O2 adsorbed at the bare (110) facet of NiAl, coverage 1.08 per nm², reacted: split into 2 × O (on Al and Ni), 1 O-O bond opened by rev-vdW-DF2 → shortest bond from adsorbate O to surface Al 1.81 Å